First-principles data

cobalt monoboride (CoB) (Pnma), (100) surface plane, 7.7 Å thick film
functional: PBE
surface energy per unit area: 3.03 J/m^2

ordered In$_{0.75}$Ga$_{0.25}$N(11$\bar{2}$0) (R3m), 6.9 Å thick film
functional: PBEsol
theoretical band gap E$_{g}$: 0.72 eV

GePbSi$_{2}$C$_{3}$Sn (Cm)
functional: PBE+D3
near-Fermi-level density of states (DOS, window half-width ≈ 0.4 eV): 0.106 states/eV per atom

CuCo$_{3}$ (P$\bar{6}$m2), Ni dopant on a Co site (Ni$_{\mathrm{Co}}$) (next to 12 Co), dopant: Ni, 16.7%
functional: PBE
lattice parameter a: 2.499 Å
c-axis length: 8.251 Å
average distance from the impurity site to the 12 nearest atoms: 2.484 Å
volume change per atom: 0.177 %

Ta$_{2}$ZrC$_{3}$ (Immm)
functional: PBEsol
mean bond length at the Zr site for 6-fold coordination: 2.282 Å

Al$_{6}$C$_{3}$N$_{2}$ (R$\bar{3}$m), neutral N vacancy (V$_{\mathrm{N}}$), supercell size: 33 atoms
functional: r2SCAN
remark: doubtful
total magnetization of the cell: 0.125 μ_B
maximum site-projected spin moment: 0.010 μ_B

B$_{3}$As$_{2}$Sb (P3m1)
functional: r2SCAN
lattice parameter a: 3.502 Å
c-axis length: 8.587 Å
density ρ: 5.537 g/cm^3
mean nearest-neighbour distance: 2.095 Å
smallest interatomic separation: 2.053 Å

AlIn$_{2}$As$_{3}$(100) (I$\bar{4}$m2), 4.3 Å thick film
functional: PBE
mean nearest-neighbour distance: 2.532 Å
vertical distance between the film's topmost and bottommost nuclei: 2.832 Å
smallest interatomic separation: 2.420 Å

Zn$_{3}$S$_{2}$Se (P3m1), neutral native Zn interstitial (Zn$_{\mathrm{i}}$), supercell size: 36 atoms
functional: r2SCAN
theoretical max. energy gap near E$_{F}$: 1.241 eV
theoretical gap between the highest occupied and lowest unoccupied levels: 1.034 eV

magnesium metavanadate (MgV$_{2}$O$_{6}$) (Amm2)
functional: r2SCAN
remark: doubtful
electron effective mass: 1.98 m0

W$_{3}$Ti$_{2}$ (C2/m)
functional: EAM (force field)
K$_{0}$: 190 GPa

ordered MgSn$_{0.5}$Ge$_{0.5}$O$_{3}$ (R3)
functional: r2SCAN
orientationally averaged effective hole mass (harmonic average): 2.261 m0
enthalpy of mixing ΔH$_{mix}$ from the R32 end members MgGeO$_{3}$ and MgSnO$_{3}$: -0.459 meV atom⁻¹